Formula	System	Functional	Remark	Result
Mg on Ga's site near the interface of amorphous Al2O3 on β-Ga2O3(-201)	at a depth of 2.2 Å inside the β-Ga2O3, measured from interface 1	HISS	one site in one model; shallow levels aren't counted	equilibrium charge state for E_F at E_V of β-Ga2O3 0.00 e; most stable charge state q with Fermi level at the conduction-band minimum of β-Ga2O3 -1 e
pristine (110) face of NiAl	ordered monolayer of the thiol C6HF5S (R-SH → RS* + ½ H2, R = pentafluorophenyl), 2.89 molecules per square nanometre, with 1 in the computational cell	BEEF-vdW on rev-vdW-DF2 geometries	this kind of calculation missed its lab check; such changes were mostly too negative	overlayer-induced change in work function ΔW 0.18 eV
gas-phase reaction CoCp2 + SiF(OSiH3)3 → CoCpF + Si(OSiH3)3(cyclo[CHCHCHCHCH])	second reactant: a molecular model of a fluoride; surface modeled: silica	transition-state theory with Eckart tunneling on PBE0-D3(BJ)//ωB97X-D3(BJ)	not checked against measurements; needs a change of spin, so may be far slower; another path, which needs no crossing of spins, may set the rate	log₁₀ of the high-pressure limiting rate coefficient in cm³ molecule⁻¹ s⁻¹ for the quartet channel at 100 °C -34.8; log₁₀ of the high-pressure limiting rate coefficient in cm³ molecule⁻¹ s⁻¹ for the quartet channel at 200 °C -30.8; log₁₀ of the high-pressure limiting rate coefficient in cm³ molecule⁻¹ s⁻¹ for the quartet channel at 300 °C -28.1; log₁₀ of the high-pressure limiting rate coefficient in cm³ molecule⁻¹ s⁻¹ for the quartet channel at 400 °C -26.2
clean Mo(110)	C atom (bonded to 2 H, O and C; one of 4 alike) of intact adsorbed Hf(OEt)4, coverage = 0.65/nm2	RPBE ΔSCF on r²SCAN+rVV10 geometries	not checked against measurements	core-level C 1s binding-energy shift (relative to C bonded to 2 H, O and C in gaseous Hf(OEt)4, after adding the adsorbate-free surface's work function) -1.21 eV
In2O3 (Ia-3) with S on 1.04% of the O sites (4.8×10²⁰ cm⁻³)	periodic array of neutral dopants, at the undoped r2SCAN lattice, no spin-orbit coupling	r²SCAN	the same calculation in HSE06 missed its lab check; other states lie between the host-like edges	theoretical Δ(E_C − E_V) on doping for the host-like band edges 0.051 eV
amorphous In-Ga-Zn oxide (In:Ga:Zn = 3:1:1)	O atom (bonded to 2 In, 1 Ga and 1 Zn; 2.82 Å from the defect) at an O vacancy holding one H (charge -1; as H on metal; the missing O was bonded to 2 In and 2 Zn; nearest metals Zn at 1.7 Å, Zn at 1.9 Å, In at 2.4 Å, Zn at 2.5 Å and Ga at 3.2 Å)	r²SCAN	such values missed their lab check; a learned potential made the glass; it may ionize in a larger cell; metals trap two of the electrons, and in HSE06 such forms are almost never as stable as charge +1; includes a lasting rearrangement of the glass	C_Q (e²qQ/h) of ¹⁷O -2.60 MHz; EFG asymmetry parameter η 0.35
polar orthorhombic (Pca21) ZrO2 with Al on 6.25% of the cation sites and Cl on 3.12% of the anion sites	fully relaxed, single Zr30Al2O62Cl2 SQS	r²SCAN+rVV10	-	mean Bader charge on Al atoms 2.58 e; mean Bader charge on Zr atoms 2.69 e; mean Bader charge on O atoms -1.36 e; mean Bader charge on Cl atoms -0.77 e
4H-carborundum	B_C-Be_Si, global-minimum configuration found for each charge state	DD-r²SCAN	the pair may not be bound; not checked against measurements	defect relaxation volume in charge state -3 at E_F = E_VBM 5.1 Å3; Ω_rel for q = -3 with E_F at the conduction-band minimum 3.7 Å3; linear strain dependence of the formation energy under in-plane biaxial tension on (001), defect charge -3, Fermi level pinned at the valence band edge -42 meV/%; rate of change of the formation energy with uniaxial-stress tensile strain along [100], q = -3, Fermi energy at the valence band edge, lowest value over orientations -19 meV/%; maximum strain derivative of the defect formation energy over orientations, uniaxial tension along [100], charge state -3, Fermi level at the VBM -16 meV/%